Computed values

1. BaSnCuSe3 (P21/m), (010) in-plane biaxial strain of +2%, no out-of-plane cell relaxation: hybrid DFT (HSE06) density of states within about 0.4 eV of the Fermi level 0.387 states/eV per atom
2. Co2PtSnGe (Amm2), at 6 GPa: DFT-PBEsol density of states within about 0.4 eV of the Fermi level 0.896 states/eV per atom, largest spin moment on one atom 1.173 μB
3. Nb4TeS7 (P3m1), +2.25% shear strain between [11-20] and [0001]: r²SCAN+D3(BJ) density of states within about 0.4 eV of the Fermi level 0.520 states/eV per atom, energy relative to the unstrained cell 0.467 meV/atom, shear stress 0.331 GPa
4. ordered La2Ni3AuSi0.5Ge3.5 (I-42m): DFT-PBEsol density of states within about 0.4 eV of the Fermi level 0.564 states/eV per atom
5. Co6VSi4 (P-6m2), using the Co6ZrSi4 cell parameters: BEEF-vdW density of states within about 0.4 eV of the Fermi level 0.977 states/eV per atom, spin polarisation near the Fermi level 23.89 %, largest spin moment on one atom 1.123 μB
6. Ti6NbWFe4 (I4/mmm): mBEEF density of states within about 0.4 eV of the Fermi level 0.599 states/eV per atom
7. Bi3RuSc2O9 (P-3m1), using the Bi3RuFe2O9 cell parameters: DFT (r2SCAN) density of states within about 0.4 eV of the Fermi level 0.269 states/eV per atom, spin polarisation near the Fermi level -67.32 %, largest spin moment on one atom 0.900 μB
8. NbMoTe4 (P-3m1): optB88-vdW density of states within about 0.4 eV of the Fermi level 0.473 states/eV per atom
9. Cr5NiTe8 (P2/m), -1.5% biaxial strain in the (001) plane: DFT (r2SCAN) density of states within about 0.4 eV of the Fermi level 0.387 states/eV per atom, spin polarisation near the Fermi level 14.82 %, largest spin moment on one atom 3.472 μB
10. Hf3TiFe8 (R3m), +0.75% biaxial strain in the (10-10) plane: DFT (r2SCAN) (remark: doubtful) density of states within about 0.4 eV of the Fermi level 0.505 states/eV per atom, spin polarisation near the Fermi level -4.77 %, largest spin moment on one atom 2.527 μB, energy relative to the unstrained cell 1.559 meV/atom, mean in-plane stress, positive in tension 2.309 GPa
11. La4BiS7 (P-4m2), at 4 GPa: DFT (r2SCAN) density of states within about 0.4 eV of the Fermi level 0.199 states/eV per atom
12. MnPd4 (P-1), -0.5% [010] uniaxial strain: DFT (r2SCAN) density of states within about 0.4 eV of the Fermi level 0.972 states/eV per atom, largest spin moment on one atom 4.185 μB, energy relative to the unstrained cell 0.150 meV/atom, uniaxial stress, positive in tension -0.777 GPa
13. Pd9AuSn2 (P-3m1), using the Ni9AuSn2 cell parameters: hybrid DFT (HSE06) density of states within about 0.4 eV of the Fermi level 0.266 states/eV per atom
14. Nb6Au7 (R-3m): optB86b-vdW density of states within about 0.4 eV of the Fermi level 1.042 states/eV per atom
15. FeAg3F7 (Cmmm), +1.8% [100]/[001] shear strain: LAK density of states within about 0.4 eV of the Fermi level 0.340 states/eV per atom, spin polarisation near the Fermi level 61.66 %, largest spin moment on one atom 4.285 μB
16. InGeTe2 (Fd-3m): WC density of states within about 0.4 eV of the Fermi level 0.406 states/eV per atom
17. Au2In (Pnma), using the Pd2In cell parameters: DFT (LDA) density of states within about 0.4 eV of the Fermi level 0.261 states/eV per atom
18. HfSnPt2S8 (P2/m), (001) biaxial strain, ε = -2%: rVV10 density of states within about 0.4 eV of the Fermi level 0.225 states/eV per atom, energy relative to the unstrained cell 8.881 meV/atom, mean in-plane stress, positive in tension -3.346 GPa
19. Co2Cu2In2BiSb (P1), ordering with P1 symmetry, 67% of pairs unlike: DFT (r2SCAN) density of states within about 0.4 eV of the Fermi level 0.541 states/eV per atom, energy relative to the Pm order -2.210 meV/atom
20. Sc6Zn6SnGe2 (C2/m): DFT-PBEsol density of states within about 0.4 eV of the Fermi level 0.701 states/eV per atom
21. TiIrSi (Pnma), pressure: 5 GPa: DFT (LDA) density of states within about 0.4 eV of the Fermi level 0.644 states/eV per atom
22. Ag3CuBr8 (R-3m), pressure: 4 GPa: GFN1-xTB (tight binding) density of states within about 0.4 eV of the Fermi level 0.671 states/eV per atom
23. ordered Ba2.5Sr1.5CaZn (Imm2): MS-B86bl density of states within about 0.4 eV of the Fermi level 1.216 states/eV per atom
24. Pd3NiAu2 (P4/mmm), ISPIN = 1: BLYP density of states within about 0.4 eV of the Fermi level 1.230 states/eV per atom